Computed values

According to DFT-r2SCAN, a Ba-for-K substitution (site 3 of 3) in monoclinic K₃TaNb₂O₉ in Pm, No. 6 (sublattice concentration 1/6) has a lattice constant a of 4.009 Å, a lattice constant b of 4.009 Å, a lattice constant c of 12.07 Å, a mean distance from the doped site to its 12 nearest neighbours of 2.827 Å and a change in volume per atom of 0.254 %.
According to PET-OMat-S (machine-learned potential), Sc2Cr2CSi2 in C2/m has an energy of formation of -0.57 eV/atom.